r2SCAN gives the oxygen vacancy complexed with 2 H in the vicinity of the interface of amorphous Al2O3 with bixbyite-type In2O3(001) (5.2 Å into the amorphous Al2O3 from interface 1) (remark: one site in one model; one charge is only metastable; the same calculation in HSE06 missed its lab check) a transition level above valence band of bixbyite In2O3 (+2/0) of 2.96 eV.